Computed values

crystal & symmetry & case & functional & remark & result \\
\hline
monoclinic ordered Hf$_{0.5}$Zr$_{0.5}$O$_2$ & Pc & interstitial H next to a native O interstitial, polar orthorhombic phase, Hf and Zr in alternate (001) planes, charge 0, spin 1/2, about C1 symmetry, nucleus: Hf with 7 O at 2.02 to 2.25 Å, 2.08 Å from the atom with the most spin & HSE & this charge is never the stable one & Voronoi spin population of the atom -0.014 electrons; local s-channel spin population (PAW-sphere projection) -0.001 electrons; p-orbital spin population in the atom's PAW sphere -0.001 electrons; d-orbital spin population in the atom's PAW sphere -0.013 electrons \\
free-standing (101) slab of tetragonal (P42/nmc) HfO$_2$ with 2 cation layers & - & Miller indices based on a 3.6 × 3.6 × 5.2 Å unit cell, relaxed in-plane lattice constants, areas taken before relaxation, unpassivated & PBEsol on r2SCAN+rVV10 geometries & not checked against measurements; the film left that phase as it relaxed, and what it became depends on the search & slab energy in excess of the bulk crystal divided by the total area of both surfaces 0.805 J m⁻²; relative energy ΔE referenced to monoclinic P21/c bulk 696.4 meV per cation; abs. face-to-face vacuum-level offset 0.00 eV \\
cubic carbon (C) & Fd-3m & substitutional Mo impurity, total magnetization (μB): 0 for q = +2, 1 for q = +1 & HSE06 + one-dimensional multiphonon theory & the carrier changes its orbital on the way; such values missed their lab check badly, and real capture can be far faster & σ$_p$(T = 300 K) for direct multiphonon capture of a hole at a defect of charge +1 2.5e-23 cm²; σ$_p$(T = 450 K) for direct multiphonon capture of a hole at a defect of charge +1 2.2e-21 cm²; C$_p$ (300 K, direct multiphonon capture, defect charge q = +1 before capture) 3.7e-16 cm³/s; activation energy of the hole capture cross section near 300 K for charge state +1 0.34 eV \\
gas-phase dissociative electron attachment e⁻ + AlHMe → AlH + CH3⁻ & - & - & ωB97M-V//ωB97X-D3(BJ) & not checked against measurements & thermochemical threshold E$_{th}$(0 K) 1.79 eV \\
Ru(0001) (bare) versus SiOCH, represented by methylated amorphous SiO$_2$ with 2.8 Si–CH$_3$ and 1.4 OH per nm² & - & initial uptake of RuO4 after the inhibitor N,N-dimethylaniline (100 Pa; a full layer wherever it stays), p$_{precursor}$ = 10 Pa & transition-state theory on rev-vdW-DF2//r2SCAN+rVV10 (no better than guessing on published processes) & this method missed its lab check on sticking probabilities; first steps on ideal surfaces, not a film's selectivity; one patch of a glass that a learned potential made; the slab may have a lower form; this approach missed its lab check on selectivity; uptake on Ru(0001) may be too high; uptake on SiOCH may be too low & log10 of the uptake rate ratio of Ru(0001) to SiOCH at 150 °C 13.8; log10 of the uptake rate ratio of Ru(0001) to SiOCH at 250 °C 11.9; log10 of the uptake rate ratio of Ru(0001) to SiOCH at 350 °C 10.6 \\
a-SiO$_2$ & - & one Xe atom, at the minimum-energy site of one simulation cell, centre 3.06 Å from the closest atom of the guest-free glass, closest contact Xe···O = 3.18 Å & r2SCAN on r2SCAN+rVV10 geometries & not checked against measurements; a learned potential made the glass & binding energy of the dissolved species in the host (free gas as zero, negative if bound) 0.20 eV \\
hexagonal SrIn$_2$ & P6$_3$/mmc & crystal structure from r2SCAN & r2SCAN+SOC + Boltzmann transport with a constant mean free path & the same calculation in r2SCAN missed its lab check; the mean Hall coefficient's sign depends on the scattering that is assumed; may not be converged; so anisotropic that a polycrystal's value can lie far from the mean & ordinary Hall coefficient R$_0$ at 295 K in a weak field parallel to a (negative for electron-like carriers) -18.3 ×10⁻¹⁰ m³/C; weak-field ordinary Hall constant at 295 K for a c-axis field (positive if hole-like) -48.9 ×10⁻¹⁰ m³/C; ordinary Hall coefficient R$_0$ in the weak-field limit at 295 K, averaged over directions (negative for electron-like carriers) -28.5 ×10⁻¹⁰ m³/C \\
wurtzite-type Al$_{0.75}$Sc$_{0.25}$N containing Zr at 6.25% of cation sites and charge-balancing cation vacancies at 2.08% of cation sites & - & film orientation (0001), -1% biaxial strain, Al$_{32}$Sc$_{12}$Zr$_3$N$_{48}$ simulation cell, one quasi-random structure & DFT-LDA & not checked against measurements & cell length a 3.228 Å; unit-cell dimension along the c axis 4.920 Å \\
wurtzite GaN & P63mc & Hg on Ga's site, charge -1, no free-carrier scattering, 1e20 defects/cm³ & r2SCAN + T-matrix and Boltzmann transport & this method missed its lab check on dopants that give free carriers; the defect's scattering is probably a little low & phonon thermal conductivity normal to the c-axis at 300 K 92.0 W m-1 K-1; c-axis lattice thermal conductivity κ$_L$ at 300 K 91.6 W m-1 K-1 \\
gaseous [W(OEt)5]2 & - & - & ωB97M(2)//PBE0-D3(BJ) & a ground state's spin is unsure & E(S=0) − E(S=1) -33.2 kJ/mol \\
initially bare Cu(111), then modified (added Cl: 1.5 per nm²) & - & recoil ejection of Cl from the surface, kick along the outward normal to the Cl atom, which has 3 Cl-Cu bonds to the surface and is outermost, 0.66 nm² cell at 0 K & r²SCAN & this method missed its lab check on differences between elements' cohesive energies & ΔE for removal of neutral Cl to infinity (all atoms frozen) 3.47 eV \\
dissociation of adsorbed TiF$_3$ into adsorbed TiF$_2$ and F on the Si-terminated (111) surface of C54-phase TiSi$_2$ with 8.8 preadsorbed Si atoms per nm² & - & in-plane cell area 1.36 nm² & harmonic transition-state theory on r2SCAN+rVV10//rev-vdW-DF2 & the same calculation in rev-vdW-DF2 missed its lab check on clean surfaces' barriers & log10 k$_{fwd}$ (s⁻¹) at 200 °C 6.8; log10 k$_{fwd}$ (s⁻¹) at 300 °C 7.7; log10 k$_{fwd}$ (s⁻¹) at 400 °C 8.3; log10 of the site-normalized backward rate constant in s⁻¹ at unit coverages, 300 °C 6.3 \\
alpha-PbO$_2$-type polymorph of TiO$_2$ with 2 aluminum and 1 molybdenum co-substituted for titanium in every 8 formula units & - & minimum-energy configuration among those examined, at zero applied stress & HSE06 on r2SCAN+rVV10 geometries & the same calculation in r2SCAN+rVV10 missed its lab check; these methods wrongly put other TiO2 phases below rutile; the α-PbO2-type cell's phonons weren't tested & energy relative to rutile -28.5 meV per formula unit \\
gas-phase reaction ZrHCl⁻ → ZrCl + H⁻ & - & - & ωB97M-V//ωB97X-D3(BJ) & not checked against measurements; a ground state's spin is unsure & fragmentation energy at 0 K 3.49 eV \\
HBr/InP(110), clean surface & - & molecularly adsorbed at 0.68 per nm² & r2SCAN+rVV10 & at best metastable, as a reacted form is lower in r2SCAN+rVV10 & net QTAIM charge of the adsorbate 0.03 e; vacuum level shift upon adsorption -0.31 eV \\
a single Ir adatom on Ir(111) with Mn in a quarter of its top layer & - & - & GGA-PBEsol & the added element's arrangement is assumed & shortest distance to an Ir atom at the transition state of the lowest-barrier hop 2.39 Å; Δz from the clean surface's topmost atom, at the saddle point of the hop with the lowest activation energy 1.84 Å; Bader charge at the saddle point of the lowest-barrier hop -0.19 e; absolute Hirshfeld spin moment of the adatom at the saddle point of the easiest hop 0.46 Bohr magnetons \\
•Ge≡Ge3 defect near the GeO$_2$/Ge(001) interface & - & 1.5 Å into the Ge from interface 2, total charge 0, reaction: Ge• + HF → Ge-F + H & LC-ωPBE + transition-state theory with a kT/h prefactor & one path at one site in one model; the released atom ends up bonded, not free; more than one step, with one saddle converged; the reactants have a lower arrangement; not checked against measurements & log10(k$_f$/s⁻¹) with zero-point energy correction at 125 °C 0.6; log10(k$_f$/s⁻¹) with zero-point energy correction at 400 °C 5.9 \\
C-type yttrium oxide & - & Ga-on-Y substitution, at the 8a Wyckoff position with 6 O nearest neighbours, average distance 2.28 Å & HSE & this charge state isn't settled & d$_{NN}$(Ga–O) at q = +4 1.83 Å; displacement of Ga from the lattice site in charge state +4 0.84 Å; d$_{NN}$(Ga–O) at q = +3 1.86 Å; displacement of Ga from the lattice site in charge state +3 0.55 Å; d$_{NN}$(Ga–O) at q = +2 1.86 Å; displacement of Ga from the lattice site in charge state +2 0.43 Å \\
amorphous InGaZnO$_4$ & - & O atom (bonded to 1 In and 2 Ga; 3.20 Å from the defect) at interstitial H (charge +1; as a hydroxyl; nearest metals Zn at 2.2 Å, Ga at 2.4 Å, In at 2.7 Å, Ga at 2.8 Å and In at 2.9 Å) & HSE06 on r2SCAN geometries & such values missed their lab check; a learned potential made the glass & NQCC C_Q for ¹⁷O 5.41 MHz \\
second transition state in the aqueous cleavage of the Si-Si bond of Si(OH)3-SiH3 (a cluster model of silicon) by OH⁻ & - & 6 further explicit waters, etchant at 1 mol/L, associative path; at this point: Si-Si breaks & B3LYP-D4/C-PCM & - & Si(central)–Si(leaving) bond length 2.906 Å; abs(ν$_{imag}$) 161 cm⁻¹ \\
SiF$_4$ adsorbate on a Mo/Si-terminated (110) slab of tetragonal MoSi$_2$ & - & - & rev-vdW-DF2 & this method missed its lab check & ΔE$_{ads}$ (negative for stable adsorption) -0.28 eV; E$_f$ [HF(g)/SiH$_4$(g)/H$_2$(g) reference] -5.43 eV \\
FSG (SiOF) with 7 at.% F (modeled as Si$_{36}$F$_8$O$_{68}$) & - & reaction Si-F + H2O → Si-OH + HF of one molecule with one Si-F bond, for one representative 1.58 Å bond, attacked Si with Si–F 1.58 Å and Si–O 1.60, 1.62 and 1.62 Å, leaving F bonded to 1 Si & r2SCAN+rVV10 & barely checked against measurements; the glass is a bond-switching model; probably about 0.2 eV too low, to judge by coupled cluster on molecules & transition state energy E$_{TS}$ (referenced to the free gas and pristine glass) 0.87 eV; E$_{act}$ with respect to the molecule's most favorable state next to the bond 1.32 eV \\
CH3I adsorbed on Al-terminated Al3Ta(110) & - & - & r2SCAN+rVV10//rev-vdW-DF2 & the same calculation in rev-vdW-DF2 missed its lab check on binding energies & free energy of adsorption with harmonic vibrational contributions at 200 °C and 10 Pa 0.61 eV; free energy of adsorption with harmonic vibrational contributions at 300 °C and 10 Pa 0.82 eV; free energy of adsorption with harmonic vibrational contributions at 400 °C and 10 Pa 1.03 eV \\
MeSO3H adsorbed on β-Si3N4(0001) with 6.0 NH2 and 6.0 NH per nm² & - & coverage 0.67 per nm², reacted: split into CH3SO3 (unbound) and H (on N), 1 O-H bond opened & HSE06-D3//r2SCAN+rVV10 & not checked against measurements; other products may be lower & adsorption energy of the reacted state relative to the gas-phase molecule (negative if exothermic) -1.64 eV \\
polar orthorhombic (Pca21) HfO2 with Zr on 50% of the cation sites, with the dopants filling adjacent cation planes in turn, normal to the polar phase's a axis & - & stress-free, Hf16Zr16O64 cell, uniform polarization reversal through the tetragonal structure & r2SCAN+rVV10 & - & V$_{TS}$ per cation 33.54 Å^3; calculated band gap (at the transition state) 4.79 eV \\
a-Rh$_{20}$Al$_{80}$ & - & generated by the melt-quench method, ionic motion neglected & r2SCAN + Kubo-Greenwood on PBEsol geometries & this method missed its lab check on glasses; a learned potential made the glass & residual electrical resistivity ρ$_{res}$ 137 uOhm cm \\
the reaction CH3CH2CH2C* → CH3CH2CHC* + H* on Si-terminated tetragonal WSi2(112) & - & - & r2SCAN+rVV10//rev-vdW-DF2 & not checked against measurements & ΔE of reaction with adsorbates at infinite separation 0.05 eV \\
CoSi2 & Fm-3m & free-standing 0.38 nm thick (110) film, 2 atomic layers, 300 K, current along [001] & RPBE on rescaled r2SCAN geometries & not checked against measurements & ballistic Landauer conductance per width 2.97 G₀/nm; ballistic conductance per unit area 0.605 ×10¹⁵ S/m²; ballistic conductance per area normalized to the bulk value 0.768; fraction of bulk conductivity at the same constant scattering time 0.381 \\
CH$_3$CHCO adsorbed on the Co (0001) facet & - & - & detailed balance with unit sticking on rev-vdW-DF2 & this method missed its lab check on binding energies & log10 k$_{des}$ (s⁻¹) at 200 °C 1.0; log10 k$_{des}$ (s⁻¹) at 300 °C 4.0; log10 k$_{des}$ (s⁻¹) at 400 °C 6.0 \\
gaseous Mo(CO)5(PF3) & - & name: pentacarbonyl(trifluorophosphine)molybdenum & B2GP-PLYP-D3(BJ)//ωB97X-D3(BJ) & not checked against measurements & IP_vert 8.86 eV; adiabatic IE 8.56 eV; vertical electron affinity EA_v 0.02 eV; AEA 0.60 eV; VDE of the anion 1.77 eV \\
cubic aluminum (Al) & Fm-3m & O atoms randomly occupying interstitial sites, 12.0 for every 100 atomic sites of the perfect crystal & r2SCAN on PBEsol geometries & - & approximate relative contribution of aluminum to the PDOS at E$_F$ 90 %; approximate relative contribution of oxygen to the PDOS at E$_F$ 10 % \\
a free-standing (210) film of 6 cation layers cut from brookite (Pbca) TiO2 & - & indexed on a 9.2 × 5.4 × 5.1 Å cell, bare & r2SCAN+rVV10 & the same calculation in HSE06 missed its lab check; the k-mesh can miss a band edge & IP (bulk VBM, average of both sides) 7.53 eV \\